Task: estimate the r2SCAN+rVV10 result for a (001) superlattice of perovskite BaTiO3 and CaTiO3 (1 and 1 cation planes in turn, stress-free, space group Pmm2) (remark: not checked against measurements).
Answer: average Ba–ligand bond length 2.826 angstrom, shortest Ba–X bond (X = any bonded atom) 2.757 angstrom, effective number of nearest neighbors around Ba 11.8, maximum atomic displacement of Ba relative to its ideal position 0.13 angstrom, average Ca–ligand bond length 2.585 angstrom and shortest Ca–X bond (X = any bonded atom) 2.462 angstrom